r²SCAN run on initially bare Si(100), with buckled dimers (p(2×2)), then modified (added HF: 6.8 per nm²), recoil ejection of H from the surface, kick along the outward normal to the H atom, which has 1 H-Si bond to the surface and lies 1.88 Å below the highest atom, 1.18 nm² cell at 0 K finished: length of its H-Si bond to the surface (before the kick) = 1.48 Å, Bader charge of the kicked H (before the kick) = -0.58 e